First-principles data

Ti₄Ta₂C₃Sb₃ (C2/c) was studied in r2SCAN meta-GGA, where its calculated band gap including spin-orbit coupling equals 0.00 eV.
Ag5Au12Al2 (Immm) was studied in r2SCAN meta-GGA, where its calculated band gap including spin-orbit coupling equals 0.00 eV.
Ca3Au3Ga2 (Cmcm) was studied in r2SCAN meta-GGA, where its calculated band gap including spin-orbit coupling equals 0.00 eV.
Within r2SCAN meta-GGA, CoCuSn₄ (C2/c) is found to have a calculated band gap including spin-orbit coupling of 0.00 eV.
Sr₂AuTe (Cmcm) was studied in HSE06 hybrid DFT, where its calculated band gap including spin-orbit coupling equals 0.00 eV.
Mg₈Sn₄Bi (Pm3̄m) was studied in r2SCAN meta-GGA, where its calculated band gap including spin-orbit coupling equals 0.00 eV.
Within r2SCAN meta-GGA, Y4TeSe2S (P2/m) is found to have a calculated band gap including spin-orbit coupling of 0.00 eV.
Hf₃ZrAs₄ (P3m1) was studied in r2SCAN meta-GGA, where its calculated band gap including spin-orbit coupling equals 0.00 eV.
Mg₂ZnBi₂ (P3m1) was studied in HSE06 hybrid DFT, where its calculated band gap including spin-orbit coupling equals 0.00 eV.
Within r2SCAN meta-GGA, Zr₂IrP (P2₁/m) is found to have a calculated band gap including spin-orbit coupling of 0.00 eV.
Within r2SCAN meta-GGA, Ti3Mn2Pt (P4/mmm) is found to have a calculated band gap including spin-orbit coupling of 0.00 eV.
La₂YSb₃ (P3̄m1) was studied in HSE06 hybrid DFT, where its calculated band gap including spin-orbit coupling equals 0.00 eV.
Within r2SCAN meta-GGA, SrAcPd₂ (Amm2) is found to have a calculated band gap including spin-orbit coupling of 0.00 eV.
Within HSE06 hybrid DFT, Ba₂Au₂AsP (P6̄m2) is found to have a calculated band gap including spin-orbit coupling of 0.00 eV.
YGaSn (I41md) was studied in r2SCAN meta-GGA, where its calculated band gap including spin-orbit coupling equals 0.00 eV.
Ni₄PtAl₅ (P4/mmm) was studied in r2SCAN meta-GGA, where its calculated band gap including spin-orbit coupling equals 0.00 eV.